We ran DFT (r2SCAN) on Bi4O12ScY3 in Pm and found that its conduction-band effective mass is 0.92 m₀.

We ran DFT-PBEsol on Al2SiO5 in Pnnm and found that its conduction-band effective mass is 0.44 m₀.

When P2STe2 in R-3m is calculated with r2SCAN+rVV10, the conduction-band effective mass is 0.10 m₀.

When As3Ca3Mg6NSb2 in P31m is calculated with DFT (r2SCAN) (remark: doubtful), the conduction-band effective mass is 0.21 m₀.